DFT results

Within PBEsol, the point defect La_Sr in CuSr2O3 in Immm (1 in 10) is found to have a substitution energy of -1.56 eV.